Calculated properties

Formula & Case & Method & Binding energy E$_b$ of the iridium 4f7/2 level with respect to the Fermi energy after calibration to one experimental line [eV] & Binding energy offset of the iridium 4f7/2 photoemission peak from the substrate's own peak [eV] \\
\hline
bare (111)-oriented iridium surface & surface Ir atom (bonded to 9 Ir, and to O of the adsorbate; level with the adsorbate-free surface's top heavy atom) beside intact adsorbed SO2, coverage 0.98 per nm² & RPBE ΔSCF on r²SCAN+rVV10 geometries & 60.65 & -0.16 \\